DFT results

We ran GGA-PBEsol on wurtzite GaN with Be on 4.17% of the cation sites and Sn on 4.17% of the cation sites (stress-free, one quasi-random Ga44Be2Sn2N48 cell, lowest unconstrained path found for polarization reversal in 48 formula units) (remark: not checked against measurements) and found that its switching barrier Eb is 108.6 meV per formula unit. When H3PO4-assisted hydrolysis of the Si-Br bond of Si(SiH3)3-Br (cluster model of halogen-etched Si) in water (extra explicit waters: 3, etchant: 1 M, mechanism: associative) is calculated with PBE0-D3(BJ)/SMD//B3LYP-D4 (remark: this method missed its lab check; the change with temperature is unreliable; another of the molecules may react from a side branch more easily; rough, as its top isn't a saddle), the lg(k/s⁻¹) per bond from Eyring theory at 80 °C and c(etchant) = 1 mol/L is 5.8 and the lg(k/s⁻¹) per bond from Eyring theory at 160 °C and c(etchant) = 1 mol/L is 5.3. When Te on Si's site next to a vacancy of Si in diamond cubic Si (space group Fd-3m) (in its lowest form at each charge) is calculated with HSE, the P_min (q = -1, EF at VBM), lowest principal value of the elastic dipole tensor Pij (P > 0 for expansion) is -11.1 eV, the intermediate principal value of the elastic dipole tensor (positive = expansive) for charge state -1, Fermi level at the VBM is -4.1 eV and the maximum eigenvalue of the elastic dipole tensor Pij for q = -1 and EF = E_VBM (positive = expansive) is -0.9 eV. When a w-AlN(0001) capacitor (Pt(111) electrodes, shorted, V = 0) (8 cation planes thick, fcc Pt strained to fit the film, abrupt single-domain model, with 2/3 N added for each outermost cation at its top interface, polarized toward the top interface, at the interface that the polarization points toward) is calculated with r²SCAN+rVV10 (remark: not checked against measurements; an electrode reconstructed), the distance between the film's outermost cation plane and the first electrode plane is 2.98 Å, the rumpling of the electrode's first atomic plane is 1.10 Å, the Q_Bader/A of the electrode's nearer half is 1.64 e/nm², the average net Bader charge of the outermost N in the film is -1.85 e and the max. height of film N above the film's terminating cation layer is 1.85 Å. When 2H-MoS2 (P63/mmc) with Cl on 1% of the S sites (3.7×10²⁰ cm⁻³) (bulk layered crystal, periodic array of neutral dopants, at the undoped r2SCAN+rVV10 lattice, site symmetry m, no spin-orbit coupling) is calculated with r²SCAN on r²SCAN+rVV10 geometries (remark: not checked against measurements; another form is close in energy, and other methods may prefer it), the doping-induced conduction band edge shift ΔEc for the lowest split level (majority spin) is -0.032 eV, the spectral weight of the lowest sublevel of the split conduction band edge (majority spin) is 51 %, the majority-spin energy shift due to doping of the second-lowest-lying level of the split conduction band bottom is 0.015 eV and the second-lowest split CB-edge level spectral weight, majority spin is 34 %. We ran rev-vdW-DF2 on the band of the antisymmetric deformation of CH3 bonded to Mo and Si (the higher in wavenumber of 2 such; 2 modes per cell) at the reacting site before the step Cl* + SiMe3* → SiMe3Cl (earlier: SiMe3Cl dissociates at its bond to Cl) on bare Mo(110) (1.1 nm² cell) (remark: such values missed their lab check in r2SCAN+rVV10) and found that its harmonic band position averaged over modes with intensities as weights is 1412 cm⁻¹. We ran GGA-PBEsol on an interstitial Zn atom in argutite (germanium(IV) oxide) (lowest-energy state along the hop path) (remark: not checked against measurements) and found that its P_min (q = +2, EF at VBM), lowest principal value of the elastic dipole tensor Pij (P > 0 for expansion) is 10.1 eV, its intermediate principal value of the elastic dipole tensor (positive = expansive) for charge state +2, Fermi level at the VBM is 21.8 eV and its maximum eigenvalue of the elastic dipole tensor Pij for q = +2 and EF = E_VBM (positive = expansive) is 29.7 eV. We ran r²SCAN+rVV10 on an O vacancy near the a-HfO2/monolayer-MoS2 interface (6.1 Å into the amorphous HfO2 from interface 1, total charge +2, reaction: H in the O vacancy + H on a nearby anion → the vacancy + H2) (remark: one path at one site in one model; the reactants have a lower arrangement; the products have a lower arrangement; not checked against measurements) and found that its ΔE = E_final − E_initial is 0.22 eV. We ran RPBE on r²SCAN geometries on K migration by the vacancy mechanism in WC (space group P-6m2) (on W's site, paired with a vacancy of W) (remark: not checked against measurements; activation energies built on it missed their lab check) and found that its migration barrier within the (001) plane is 4.71 eV, its Em (3D), upper bound is 4.71 eV and its highest saddle-point energy for solute jumps, relative to the most stable solute–vacancy pair is 1.68 eV. We ran r²SCAN ΔSCF on r²SCAN+rVV10 geometries on a C atom (bonded to 3 H and N; one of 6 alike) of intact adsorbed HfCp(NMe2)3 on adsorbate-free Ir (111) facet (at a coverage of 0.98/nm²) (remark: not checked against measurements; partly dissociated, with a bond stretched by over 18%) and found that its C 1s CLS (ref.: C bonded to 3 H and N in HfCp(NMe2)3 gas, WF of adsorbate-free surface added) is -0.26 eV, its initial-state part of the C 1s shift (relative to C bonded to 3 H and N in gaseous HfCp(NMe2)3, after adding the adsorbate-free surface's work function) is 1.89 eV and its final-state (screening) part of the C 1s shift (relative to C bonded to 3 H and N in gaseous HfCp(NMe2)3, after adding the adsorbate-free surface's work function) is -2.15 eV. When Pt substituting for Ga in IGZO (space group R3m) (ordered model, q = -1, Pt relaxed off-site, without phonon–carrier scattering, n_def = 1×10²⁰ cm⁻³, isotropic average) is calculated with r²SCAN + T-matrix and Boltzmann transport (remark: this method missed its lab check on dopants that give free carriers; the defect's scattering is probably a little low; the real, disordered material conducts heat much less well), the κL (300 K, defect IFC perturbation only) is 19.4 W m⁻¹ K⁻¹. When the aqueous conversion of [Zr(C5H8NO4)(OH)3(H2O)] (distorted octahedral, singlet, ligand bound by 2 carboxyl O, protonated at amine N) to [Zr(C5H7NO4)(OH)2(H2O)2] (pentagonal bipyramidal, singlet, ligand bound by 1 amine N and 2 carboxyl O) (balanced by liquid water; ligand, in any protonation state: L-glutamate) is calculated with PBE0-D3(BJ)/SMD//B3LYP-D4 with no outer waters (remark: not checked against measurements), the change in standard Gibbs free energy at 25 °C is 10.1 kJ/mol. When Al diffusion along the Ir(111)/N-terminated TiN(111) coincidence interface (coincidence-site match of 16:13 surface cells, θ = 13.9°, TiN strain 0.8%, 0.8%) is calculated with RPBE (remark: the same calculation in r2SCAN missed its lab check; an idealized interface), the ΔE_seg (reference: most stable solute site in bulk Ir, negative = segregation favored) is -0.77 eV. We ran HSE on Pd adatom on a freestanding 1T-phase ZrSe2 monolayer (remark: depends on the cell's size; the defect holds the carrier little better than the perfect sheet does; the carrier is lower when delocalised; one charge is never the lowest in HSE06 (negative U); such values missed their lab check) and found that its donor level (+/0) above Ev is -0.39 eV, its donor level (+/0) below Ec is 1.60 eV and its vacuum-aligned ε(+1/0) is -6.57 eV. When subsurface H interstitial in Rh(110) (most stable subsurface site at depths of 2.15 to 4.3 Å, 1.6 H per nm²) is calculated with r²SCAN+rVV10 on rescaled rev-vdW-DF2 geometries, the hydrogen absorption energy E_abs referenced to gas-phase 1/2 H2 (negative values are exothermic) is 0.30 eV. We ran RPBE ΔSCF on r²SCAN+rVV10 geometries on a Ga atom (in C2H5Ga; bonded to C, and to 3 Ta of the surface) of reacted GaEt3 (split into C2H5Ga (on Ta), C2H5 (on Ta), C2H4 (on Ta) and H (on Ta)) on adsorbate-free Ta (110) facet (at a coverage of 0.81/nm²) (remark: its lab check passed, but had no case like this; its calibration, in a metal, may not carry over; other products may be lower) and found that its binding energy of the Ga 2p3/2 photoemission line (zero at the Fermi level, calibrated using one measured line) is 1115.93 eV.